DFT results

Task: estimate the r²SCAN result for HoNiAl4 (Cmcm, #63).
Answer: elastic constant (C44) 57.6 GPa, elastic constant (C55) 90.7 GPa and elastic constant (C66) 74.4 GPa

Q: What does r2SCAN + spin-orbit coupling give for K2UW2O10 (Pnma)?
A: The valence spin splitting is 0.00 meV, the valence spin splitting coefficient α is 0.00 eV Å, the conduction spin splitting is 0.00 meV and the conduction spin splitting coefficient α is 0.00 eV Å.